First-principles data

Compound; Space group; Case; Method; Remark; Result
cubic Rh (rhodium metal); Fm3̄m, no. 225; exchange of a solute In atom with a neighboring Rh vacancy, hop length 2.69 Å, hop vector (0, 0.5, 0.5) in units of the lattice vectors a, b, c; r2SCAN; not checked against measurements; migration energy E_m 0.74 eV
the reaction CH3C(O)2CHC(CH3)O* → acac* + O* on Ru(10-11); -; acac: acetylacetonate; RPBE//rev-vdW-DF2; -; intrinsic activation energy of the surface step, from the adsorbed reactant 0.18 eV